DFT results

Crystal; Method; Result
hexagonal niobium nitride (10-10)/tetragonal terbium phosphate (100) interface; r2SCAN+rVV10; "minimum distance across the interface d_min 2.28 angstrom; interface dipole potential 0.268 eV"
A15 Nb3Te (110)/cubic indium arsenide (110) interface; r2SCAN+rVV10; "minimum distance across the interface d_min 2.58 angstrom; interface dipole potential -1.11 eV"
body-centered cubic vanadium (110)/cubic zinc telluride (110) interface; r2SCAN+rVV10; "minimum distance across the interface d_min 2.51 angstrom; interface dipole potential 0.839 eV"
Pnma PdGe(101) on P63/mmc LaSeF(0001); r2SCAN+rVV10; "minimum distance across the interface d_min 2.50 angstrom; interface dipole potential -0.0111 eV"
cubic TiRu (100)/cubic ruthenium diselenide (100) interface; r2SCAN+rVV10; "minimum distance across the interface d_min 2.47 angstrom; interface dipole potential -0.337 eV"
NaCl-type PaAs (100)/tetragonal barium molybdate (001) interface; r2SCAN+rVV10; "minimum distance across the interface d_min 2.17 angstrom; interface dipole potential 0.209 eV"
P42/mnm TaO2(100) on I-42d CuInS2(103); r2SCAN+rVV10; "minimum distance across the interface d_min 2.18 angstrom; interface dipole potential -0.213 eV"
face-centered cubic gold (100)/tetragonal AgLaOS (001) interface, lattice match 2; r2SCAN+rVV10; "minimum distance across the interface d_min 2.79 angstrom; interface dipole potential 0.901 eV"
F-43m NiMnSb(100) on Fm-3m VN(100); r2SCAN+rVV10; "minimum distance across the interface d_min 1.82 angstrom; contact potential difference Φ(NiMnSb) − Φ(VN) 0.0235 eV"
Fm-3m ScS(100) on F-43m CdS(100); r2SCAN+rVV10; "minimum distance across the interface d_min 2.46 angstrom; interface dipole potential -1.45 eV"
full-Heusler Co2MnAl (111)/monoclinic yttrium orthosilicate (10-1) interface; r2SCAN+rVV10; "minimum distance across the interface d_min 1.91 angstrom; interface dipole potential 0.472 eV"
hexagonal magnesium (10-10)/orthorhombic SrCaSn (101) interface, lattice match 2; r2SCAN+rVV10; "minimum distance across the interface d_min 2.91 angstrom; interface dipole potential 1.02 eV"
P63/mmc Nb2AlC(0001) on P-31m SrSb2O6(11-20); r2SCAN+rVV10; "minimum distance across the interface d_min 2.05 angstrom; interface dipole potential 0.000788 eV"
cubic SrMg (110)/wolframite-type zinc tungstate (110) interface; r2SCAN+rVV10; "minimum distance across the interface d_min 1.98 angstrom; interface dipole potential -2.17 eV"
fcc copper (110)/half-Heusler niobium iron antimonide (110) interface; r2SCAN+rVV10; "minimum distance across the interface d_min 2.44 angstrom; interface dipole potential 0.448 eV"
orthorhombic molybdenum diphosphide (010)/titanium dioxide (101) (I41/amd) interface; r2SCAN+rVV10; "minimum distance across the interface d_min 1.61 angstrom; interface dipole potential -0.143 eV"